DFT results

| Formula | Symmetry | Case | Theory | Remark | Result |
|---|---|---|---|---|---|
| gas-phase reaction SnH2F2 → SnHF2 + H | - | - | CCSD(T)//PBE0-D3(BJ) | - | bond dissociation enthalpy at 298 K 311.4 kJ/mol |
| a-SiO$_{2}$ with 4.1 surface OH sites per nm² | - | band of the Si-O stretch of O bonded to Hf and Si (mixed with the antisymmetric Hf-O stretch of O bonded to Hf and Si; Si-O stretch of OH bonded to Si; the lower in wavenumber of 2 such; one mode per cell) at the reacting site after the step O-H* + O-HfCl3* → (O)2HfCl2* + HCl (earlier: HfCl4 binds at O-H and loses Cl as HCl), 1.5 nm² per periodic cell | rev-vdW-DF2 | one small patch, and a learned potential made the glass; the product may have lower forms | mean length of the stretching bonds 1.629 Å |
| neutral aqueous hydrolysis of GeH$_{3}$–SiH$_{3}$ (a cluster mimicking SiGe) at the Ge–Si bond | - | direct mechanism in pure water, no adduct, 3 extra explicit H2O | ωB97M-V/SMD//B3LYP-D4 | this method missed its lab check; ωB97M-V's barriers for Ge and SiGe are far above those from measured etch rates | gas-phase electronic part of the Gibbs energy barrier at 25 °C 250.7 kJ/mol; continuum solvation part of the Gibbs energy barrier at 25 °C -87.5 kJ/mol; zero-point part of the Gibbs energy barrier at 25 °C -3.6 kJ/mol; thermal enthalpy part of the Gibbs energy barrier at 25 °C 1.5 kJ/mol; entropic (-TΔS) part of the Gibbs energy barrier at 25 °C 34.6 kJ/mol |
| wz-GaN with a cation-site La concentration of 33.3% | - | (0001) film, -1% epitaxial strain, one Ga$_{32}$La$_{16}$N$_{48}$ SQS supercell | r²SCAN | not checked against measurements | electromechanical coupling kt² 1.0 % |
| CoAl | Pm-3m | B migration by the interstitial mechanism, at the highest saddle for diffusion in three dimensions, B next to 4 Co and 2 Al | r²SCAN | run without spin, though r2SCAN would give the crystal moments; rough, from a coarse k-mesh | relaxation volume 13.1 Å³ |
| amorphous HfO2 with 6.7 OH per nm² | - | reaction O-H* + Hf(NO3)4 → O-Hf(NO3)3* + HNO3, 1.19 nm² cell | HSE06-D3(BJ)//r2SCAN+rVV10 | r2SCAN+rVV10 missed its lab check on barriers; a lower, reacted state exists; one patch of a glass that a learned potential made | activation barrier (from the adsorbed state) 0.97 eV |
| 2H-AlN | - | H–H complex (H$_{i}$–H$_{i}$), lowest formation energy configuration for each q | HSE | the pair may not be bound; not checked against measurements | transition level above valence band (0/-2) 4.21 eV; pressure coefficient of the transition level's height above the valence band (0/-2) 11 meV/GPa; pressure coefficient of the transition level's depth below the conduction band (0/-2) 32 meV/GPa |
| a-Si$_{3}$N$_{4}$ with F and NH after structural rearrangement | - | one impact of a neutral 25 eV Ar atom, incident along the normal, aimed at a point 0.1 Å from the highest Si atom, on a line that passes 0.69 Å from F 0.6 Å above the top and 0.10 Å from Si 0.8 Å below the top, slab at 0 K, depths below the host's highest atom, negative above it | r2SCAN molecular dynamics | one trajectory, not a mean; a learned potential made the glass | distance from the projectile to its nearest atom (at 64.7 fs) 2.37 Å; distance from the projectile to its nearest atom (at 102.2 fs) 2.64 Å; distance from the projectile to its nearest atom (at 118.7 fs) 2.68 Å; distance from the projectile to its nearest atom (at 135.2 fs) 2.91 Å; distance from the projectile to its nearest atom (at 167.8 fs) 3.64 Å |